| crystal | space group | system | method | remark | result |
|---|---|---|---|---|---|
| cubic In7Te | Fm-3m, #225 | under uniaxial strain of -0.75% in the [110] direction | DFT-r2SCAN | doubtful: the k-mesh, or the interpolation on it, may be too coarse | density of states within about 0.2 eV of the Fermi level 0.349 states/eV per atom; energy relative to the unstrained cell 0.029 meV/atom; uniaxial stress, positive in tension -0.187 GPa |
| cubic ZrFeCo4 | F-43m, #216 | -3.6% equibiaxial strain in (001) | DFT-HSE06 | - | density of states within about 0.2 eV of the Fermi level 0.482 states/eV per atom; spin polarisation near the Fermi level -21.97 %; largest spin moment on one atom 3.272 μB |